First-principles data

Q: What does r²SCAN+D3(BJ) give for a two-dimensional structure of monoclinic Mo3Re2S10 (Cm, no. 8) (1-layer)?
A: The ionization energy is 4.60 eV.

Task: estimate the PET-OMat-S (machine-learned potential) result for the (10-10) surface of NbIrIn (P-62m) (20.0 Å film).
Answer: surface energy 1.75 J/m2

Task: estimate the DFT-PBEsol result for Al substituting for B (site 2 of 2) in NiB4O7 (Cmcm) (1 in 16).
Answer: lattice constant a 11.02 Å, lattice constant b 6.359 Å, lattice constant c 5.196 Å, mean distance from the doped site to its 4 nearest neighbours 1.711 Å and change in volume per atom 2.754 %

Task: estimate the DFT-HSE06 result for the (110) surface of Ti5WCo4 (P4/mmm) (6.4 Å film).
Answer: calculated band gap 0.00 eV

Q: What does r²SCAN+D3(BJ)-ATM give for a Ge dopant on a Ga site (Ge_Ga) in hexagonal YCu3Ga2 (P63/mmc, no. 194) (on 1 of 12 sublattice sites)?
A: The density of states within about 0.4 eV of the Fermi level is 0.390 states/eV per atom.

Task: estimate the DFT-PBEsol result for monoclinic Ru2O5 (C2/m, no. 12).
Answer: volume 12.6 Å³/atom

Q: What does DFT-HSE06 give for a (001)-oriented cotunnite-type MnF2 surface (3.4-Å-thick slab) (remark: not the ground state)?
A: The largest spin moment on one atom is 4.423 μB.

Q: What does vdW-DF-cx give for a neutral I vacancy (V_I) (next to 1 Mn) in tetragonal Cs3MnI5 (I4/mcm, no. 140) (36-atom supercell)?
A: The net spin moment of the cell is 19 μB and the largest spin moment on one atom is 4.346 μB.